DFT (r2SCAN) gives one impact of a neutral 50 eV Ar atom on uncovered (-111) face of HfO$_{2}$ in the monoclinic phase (impact at θ$_{i}$ = 75°, aimed 1.67 Å off Hf lying 0.9 Å below the top and 1.94 Å off O lying 0.4 Å below the top, slab held at 0 K, at the moment of strongest force on the projectile) (remark: not checked against measurements; one trajectory, not a mean) a potential energy (relative to the slab at rest and the projectile far away) of 5.82 eV.
r2SCAN+rVV10 on r2SCAN geometries predicts that one impact of a neutral 35 eV Ar atom on initially bare Si(100), with buckled dimers (p(2×2)), after adding 13.5 F per nm² (incident along the normal, aimed at a point 0.1 Å from the highest Si atom, on a line that passes 1.30 Å from F 0.8 Å above the top and 1.50 Å from F 0.6 Å above the top, slab at 0 K, at the moment of the greatest force on the projectile) (remark: not checked against measurements; one trajectory, not a mean) has a potential energy (relative to the slab at rest and the projectile far away) of 17.97 eV.